Simulation summary

r2SCAN+rVV10 predicts that galena (PbS) in Fm3̄m, No. 225 has an average effective mass of the heavier carrier of 0.19 m₀.
r2SCAN gives Mg₉Si₅ in P6₃/m, No. 176 a theoretical density of 2.20 g/cm3, an E_compound − E_competing phases of 70 meV atom⁻¹ and an E_coh of 2.89 eV atom⁻¹.
r2SCAN gives ScAsS₃ in P2₁/m, No. 11 a magnetic moment of 0.00 μB/atom.
r2SCAN predicts that SnGe₂Si₃ in P3̄m1, No. 164 has a computed band-gap energy of 0.00 eV.
HSE06 gives K₃CuO₂F₂ in Immm, No. 71 a computed smallest direct band-gap energy E_g,dir of 3.36 eV.
r2SCAN predicts that Pt2TiO6 in P-31m has a proportion of the positive part of the thermal expansion coefficient α at 300 K cancelled by phonons with Grüneisen parameter γ < 0, from the r2SCAN functional of 0.00 % and an orientationally averaged coefficient of linear thermal expansion α_L at 300 K from fully quasiharmonic r²SCAN calculations of 5.4 ×10⁻⁶ K⁻¹.
r2SCAN gives Sr₂NiZn₂As₃ in P6₃/mmc, No. 194 a mean atomic volume of 22.0 A^3/atom.
DD-r2SCANH with spin-orbit coupling gives TlBiTiSnO₆ in R3m, No. 160 a bandgap difference (lowest direct − fundamental, DD-r2SCANH) of 0.02 eV.